Computed values

1. BaGeB₂Se₆ (space group P1, no. 1), holes: r²SCAN with spin–orbit coupling highest power factor over relaxation time (300 K) 15 ×10¹⁰ W/(m K² s), highest power factor over relaxation time (600 K) 26 ×10¹⁰ W/(m K² s), highest power factor over relaxation time (900 K) 27 ×10¹⁰ W/(m K² s)